We ran optB88-vdW//rev-vdW-DF2 on the reaction Ni(tmeda)Cl2(g) + 5 SiH2I2(g) → NiSi2(s) + tmeda(g) + 1/2 SiCl4(g) + 5/2 SiI4(g) + 5 H2(g) (tmeda: tetramethylethylenediamine) (remark: this method missed its lab check, putting depositions too far uphill) and found that its electronic energy change of the reaction, ΔE is -1.93 eV, its free energy change of the reaction at 200 °C, 1 bar of each gas is -3.41 eV, its free energy change of the reaction at 300 °C, 1 bar of each gas is -3.67 eV and its free energy change of the reaction at 400 °C, 1 bar of each gas is -3.94 eV.